With SevenNet-0 (machine-learned potential), we obtain for Y8ON3 (C222) a frequency of the highest optical mode at Γ in the computed cell of 406.4 cm-1 and a ΔH_mix relative to Y2O (I41/amd) and Y2N (I41/amd) of 5.298 meV/atom.
Calculations on TaRuCu2Pt2 (Imm2) with MACE-MPA-0 (machine-learned potential) yield a frequency of the highest optical mode at Γ in the computed cell of 333.5 cm-1.
Calculations on ordered Sn0.5Si0.5O2 (P63) with SevenNet-0 (machine-learned potential) yield a frequency of the highest optical mode at Γ in the computed cell of 1107 cm-1.
Calculations on Ni2Cu2AlIn2 (Amm2) with PET-OMat-S (machine-learned potential) yield a frequency of the highest optical mode at Γ in the computed cell of 258.0 cm-1.
With SevenNet-0 (machine-learned potential), we obtain for Sc2Mn3Zn2Cd2 (Fmm2) a frequency of the highest optical mode at Γ in the computed cell of 212.6 cm-1 and a ΔH_mix relative to Sc2Mn3Zn4 (Fmmm) and Sc2Mn3Cd4 (Fmmm) of 6.014 meV/atom.
Calculations on CsKIn3 (I4/mmm) with PET-OMat-S (machine-learned potential) yield a frequency of the highest optical mode at Γ in the computed cell of 178.2 cm-1.
With PBEsol, we obtain for AgAu3In8 (P422) a frequency of the highest optical mode at Γ in the computed cell of 160.2 cm-1 and a ΔH_mix relative to AgIn2 (I4/mcm) and AuIn2 (I4/mcm) of -4.206 meV/atom.
Calculations on Mn5PtC2 (Immm) with MACE-MPA-0 (machine-learned potential) yield a frequency of the highest optical mode at Γ in the computed cell of 567.7 cm-1.